First-principles data

crystal & symmetry & system & theory & remark & result \\
\hline
BeMg7S6Se2 & P3m1 & - & HSE06 & - & theoretical bandgap energy 3.72 eV \\
FeCo2Al3 & I4/mmm & I4/mmm-type order, 67% pairs of dissimilar atoms & HISS & doubtful: it includes the strain energy of another functional's geometry & configurational energy (P4/mmm ordering taken as zero) 29.87 meV/atom \\